When TiSe2Br2 (C2/m) is calculated with rVV10, the calculated E_g^dir is 0.666 eV.
When CSi5 (P2/m) is calculated with GFN1-xTB (tight binding), the cell volume per atom is 18.0 Å³/atom.